Simulation summary

[PET-OMAD-S (machine-learned potential)] Sr3CuAg2As3 (No. 155), (10-10) biaxial strain, ε∥ = -3%, ε⊥ = 0: strain energy Es = 18.62 meV per atom, average in-plane normal stress (+ tensile, − compressive) = -4.478 GPa
[DFT (PBEsol)] Ba4PoTe3 (No. 221), (001) in-plane biaxial strain of +2.4%: strain energy Es = 11.48 meV per atom, average in-plane normal stress (+ tensile, − compressive) = 1.688 GPa
[DFT (PBEsol)] Cu3N (No. 221), (110) in-plane biaxial strain of +1.6%: strain energy Es = 3.509 meV per atom, average in-plane normal stress (+ tensile, − compressive) = 2.679 GPa
[r2SCAN+SOC] ordered PbSnSe0.5Te1.5 (No. 160), (0001) in-plane biaxial strain of -0.5%: strain energy Es = 0.327 meV per atom, average in-plane normal stress (+ tensile, − compressive) = -0.306 GPa
[DFT (PBEsol)] In2P2S2Te5Se (P1), +1% uniaxial strain along [010], other dimensions held: strain energy Es = 0.359 meV per atom, uniaxial stress σ (positive in tension) = 0.370 GPa
[MS0] CuPt-ordered Ga2PAs (R3m), -0.5% biaxial strain in the (0001) plane: strain energy Es = 0.702 meV per atom, average in-plane normal stress (+ tensile, − compressive) = -1.034 GPa
[DFT (PBEsol)] Ge2N2O (No. 36), ε_[010] = -1%, uniaxial: strain energy Es = 0.585 meV per atom, uniaxial stress σ (positive in tension) = -1.360 GPa
[PET-OMAD-S+D3(BJ) (machine-learned potential)] scheelite-type ZrSiO4, (001) biaxial strain, ε∥ = +2.4%, ε⊥ = 0: strain energy Es = 20.66 meV per atom, average in-plane normal stress (+ tensile, − compressive) = 13.56 GPa
[DFT (r2SCAN)] In2Ga2As3Sb (P3m1), +0.5% biaxial strain in the (0001) plane: strain energy Es = 0.520 meV per atom, average in-plane normal stress (+ tensile, − compressive) = 0.608 GPa
[DFT (PBEsol)] zinc-blende AlAs (F-43m), -1% biaxial strain in the (111) plane: strain energy Es = 2.345 meV per atom, average in-plane normal stress (+ tensile, − compressive) = -1.633 GPa
[PET-OMAD-S+D3(BJ) (machine-learned potential)] H4SnP2F2 (C2/m), -3% biaxial strain in the (001) plane, other dimensions held: strain energy Es = 6.614 meV per atom, average in-plane normal stress (+ tensile, − compressive) = -2.841 GPa
[r2SCAN+SOC] Li2AlIrO4 (No. 10), (100) in-plane biaxial strain of +1%: strain energy Es = 2.348 meV per atom, average in-plane normal stress (+ tensile, − compressive) = 4.138 GPa